Simulation summary

Compound; Space group; Case; Functional; Remark; Result
α-Al2O3; -; W(Al), N↑ − N↓ equivalent to 0 μB at q = -3 and 1 μB at q = -4; DD-r²SCAN; "one charge is never the lowest (negative U); an unsure charge correction; a lower state was found"; "configuration-coordinate difference ΔQ between the q = -3 and q = -4 equilibrium geometries 9.85 amu^½ Å; largest atom displacement on changing charge state, -3/-4 1.29 angstrom"
cubic diamond (C); -; Ge(C)–Mg(C), N↑ − N↓ equivalent to 0 μB at q = 0 and 1 μB at q = -1; r2SCAN; it has rearranged away from the named sites; "configuration-coordinate difference ΔQ between the q = 0 and q = -1 equilibrium geometries 2.05 amu^½ Å; largest atom displacement on changing charge state, 0/-1 0.36 angstrom"
4H-SiC; -; Si(C)–F(i), cubic-like C lattice site (k), N↑ − N↓ = 1 at charge +2 and 0 at charge +1 (moments in μB), local-minimum but not lowest-energy structure at charge +1; DD-r²SCAN; one charge is never the lowest (negative U); "configuration-coordinate difference ΔQ between the q = +2 and q = +1 equilibrium geometries 1.88 amu^½ Å; largest atom displacement on changing charge state, +2/+1 0.24 angstrom"
wurtzite GaN; P63mc; interstitial F next to interstitial H, net spin 0 μB at charge +2 and 1 μB at charge +1; HISS; "the same atoms are lower as another defect; it has rearranged away from the named sites"; "configuration-coordinate difference ΔQ between the q = +2 and q = +1 equilibrium geometries 7.78 amu^½ Å; largest atom displacement on changing charge state, +2/+1 1.01 angstrom"